r2SCAN predicts that the molecular O2 interstitial defect in low-density a-InGaZnO4 (5.24 g/cc) (site by a void, relaxed structure for q = 0: triplet O2, zero metal coordination on each O) (remark: a learned potential made the glass; not checked against measurements, and a related check on crystals missed; one site in one model) has a trap depth Ec − Et (0/2−) of 0.13 eV, a trap depth Ec − Et (0/1−) of -0.34 eV and a trap depth Ec − Et (1−/2−) of 0.61 eV.